Simulation summary

- Nb2 Ru6 Ta3 Ti1 [P4mm, No. 99]: HISS computed VBM–CBM gap 0.0 eV